Computed values

orthorhombic TiSi2 (titanium disilicide) [Fddd, #70], fluorine on the silicon sublattice at the (001) stacking fault, 1/4[110] translation, with b the shortest axis and c the longest
functional: r2SCAN
Bader charge of F (on the site nearest the fault plane): -0.82 e
distance from F to its nearest atom (on the site nearest the fault plane): 2.13 Å
Bader charge of F (far from the fault): -0.82 e
distance from F to its nearest atom (far from the fault): 2.225 Å
relaxation volume (far from the fault): 0.4 Å³

bare, unpassivated (110) RuAl, F atom (in F5Mo; bonded to Mo, and to Al of the surface; F-Mo 2.20 Å, F-surface Al 1.83 Å; one of 2 alike) of reacted MoF6 (split into F5Mo (on Al and Ru) and F (on Al and Ru)), at a coverage of 1.00/nm²
functional: r2SCAN on r2SCAN+rVV10 geometries
remark: other products may be lower
Bader charge of F (ground state): -0.82 e
Bader charge of F (with the core hole, counting its charge): -0.10 e
adsorbate's gain of Bader electrons with the core hole (which overstates the charge transfer): 0.48

bare W(110), F atom (bonded to W of the surface; one of 2 alike) of reacted SF6 (split into FS (on W) and 5 × F (on W)), coverage 0.88 per nm²
functional: r2SCAN on r2SCAN+rVV10 geometries
remark: other products may be lower
Bader charge of F (ground state): -0.65 e
Bader charge of F (with the core hole, counting its charge): -0.02 e
adsorbate's gain of Bader electrons with the core hole (which overstates the charge transfer): 0.43

clean Si(100)-p(2×2) surface with asymmetric dimers, F atom (bonded to Ta; F-Ta 1.83 Å) of intact adsorbed TaF5, at a coverage of 0.85/nm²
functional: r2SCAN on r2SCAN+rVV10 geometries
remark: partly dissociated, with a bond stretched by over 18%; less sure, as electrons probably drifted into a level that the hole pulls down
Bader charge of F (with the core hole, counting its charge): 0.07 e
adsorbate's gain of Bader electrons with the core hole (which overstates the charge transfer): 0.44

an extra F atom in amorphous Ti35Al15N50, in one cell, at the most stable site, with nearby atoms Al 1.81, Ti 2.05, N 2.52 Å away
functional: r2SCAN
remark: a most stable site has a host atom moved to another place, and a lower one may have been missed; a learned potential made the glass
Bader charge of F: -0.90 e
rough partial volume of F: 9.6 Å³
change in the cell's magnetic moment on adding F: 0.06 μB
largest displacement of a host atom (one of N): 2.30 Å

bare (0001)-oriented ruthenium surface, F atom (in F5W; bonded to W, and to Ru of the surface; F-W 2.04 Å, F-surface Ru 2.27 Å; one of 2 alike) of the adsorbed product of the step WF6 → WF5* + F*, at a coverage of 0.99/nm²
functional: r2SCAN on r2SCAN+rVV10 geometries
remark: the product may have lower forms
Bader charge of F (ground state): -0.68 e
Bader charge of F (with the core hole, counting its charge): -0.03 e
adsorbate's gain of Bader electrons with the core hole (which overstates the charge transfer): 0.60

monoclinic HfO2(-111) hydroxylated to 2.3 bridged and 2.3 terminal OH groups/nm², F atom (bonded to Hf of the surface) of reacted ClF3 (split into ClF2 (on Hf) and F (on Hf)), at a coverage of 0.76/nm²
functional: r2SCAN on r2SCAN+rVV10 geometries
remark: other products may be lower
Bader charge of F (ground state): -0.68 e
Bader charge of F (with the core hole, counting its charge): 0.01 e
adsorbate's gain of Bader electrons with the core hole (which overstates the charge transfer): 0.20

bare α-Al2O3(0001), F atom (bonded to Xe, and to Al of the surface) of intact adsorbed XeF2, coverage 0.73 per nm²
functional: r2SCAN on r2SCAN+rVV10 geometries
remark: at best metastable, as a reacted form is lower; less sure, as electrons probably drifted into a level that the hole pulls down
Bader charge of F (with the core hole, counting its charge): -0.03 e
adsorbate's gain of Bader electrons with the core hole (which overstates the charge transfer): 0.36

pristine am-InGaZnO4 surface, F atom (bonded to Si) of intact adsorbed SiF4, at a coverage of 0.86/nm²
functional: r2SCAN on r2SCAN+rVV10 geometries
remark: one small patch, and a learned potential made the glass
Bader charge of F (ground state): -0.83 e
Bader charge of F (with the core hole, counting its charge): 0.01 e
adsorbate's gain of Bader electrons with the core hole (which overstates the charge transfer): 0.17

bare m-ZrO2(-111) surface, F atom (in F3Si; bonded to Si, and to Zr of the surface) of reacted SiF4 (split into F3Si (on O and Zr) and F (on Zr)), at a coverage of 0.75/nm²
functional: r2SCAN on r2SCAN+rVV10 geometries
remark: other products may be lower
Bader charge of F (ground state): -0.84 e
Bader charge of F (with the core hole, counting its charge): -0.04 e
adsorbate's gain of Bader electrons with the core hole (which overstates the charge transfer): 0.17

alpha-calcium fluoride, missing Ca atom (VCa), charge -2, atom: F with 3 Ca at 2.25 Å, 2.6 Å from the defect
functional: r2SCAN
Bader charge of F (ground state): -0.83 e
change in the Bader charge of F (from the perfect crystal): 0.02 e

bare CoSi2(111), ending in a Si-Co-Si trilayer, F atom (bonded to C; one of 3 alike) of intact adsorbed CF3, coverage 0.91 per nm²
functional: r2SCAN on r2SCAN+rVV10 geometries
remark: at best metastable, as a reacted form is lower
Bader charge of F (ground state): -0.68 e
Bader charge of F (with the core hole, counting its charge): 0.04 e
adsorbate's gain of Bader electrons with the core hole (which overstates the charge transfer): 0.32

fluorinated MgO(111), with 13.1 bridging F per nm², surface F atom (bonded to 3 Mg; level with the surface's top heavy atom; one of 12 alike)
functional: r2SCAN on r2SCAN+rVV10 geometries
Bader charge of F (ground state): -0.86 e
Bader charge of F (with the core hole, counting its charge): -0.01 e

bare, unpassivated (100) TiN, F atom (in F5Mo; bonded to Mo) of the adsorbed product of the step MoF6 → MoF5* + F*, at a coverage of 0.86/nm²
functional: r2SCAN on r2SCAN+rVV10 geometries
remark: the program warned about the relaxation's electronic state; may be in another magnetic state; the product may have lower forms
Bader charge of F (ground state): -0.62 e

bare β-Si3N4(0001), F atom (bonded to Si of the surface; one of 2 alike) of reacted WF6 (split into F4W (on N and Si) and 2 × F (on Si)), coverage 0.67 per nm²
functional: r2SCAN on r2SCAN+rVV10 geometries
remark: the surface is metastable, as it has a lower form; other products may be lower
Bader charge of F (ground state): -0.85 e
Bader charge of F (with the core hole, counting its charge): -0.03 e
adsorbate's gain of Bader electrons with the core hole (which overstates the charge transfer): 0.15
range of the initial-state F 1s shifts over the like atoms (highest less lowest): 0.15 eV

amorphous SiO2 with a surface OH density of 4.1 nm⁻², F atom (bonded to Si of the surface) of reacted F2 (split into F (on Si) and FHO (with OH from the slab, with no bond to the surface)), at a coverage of 0.69/nm²
functional: r2SCAN on r2SCAN+rVV10 geometries
remark: one small patch, and a learned potential made the glass; the surface is metastable, as it has a lower form; other products may be lower
Bader charge of F (ground state): -0.83 e
Bader charge of F (with the core hole, counting its charge): 0.01 e
adsorbate's gain of Bader electrons with the core hole (which overstates the charge transfer): 0.21